| formula | system | theory | remark | equilibrium defect charge for any Fermi-level position in the band gap of 4H-SiC [e] |
|---|---|---|---|---|
| C on Si's site near the interface of nitrided SiO2 on the polar faces of 4H-SiC | 2.7 Å into the amorphous SiO2 from interface 2, the C face, (000-1), of 4H-SiC against nitrided SiO2, at a site bonded to 4 O | TASK | one site in one model; shallow levels aren't counted | 0.00 |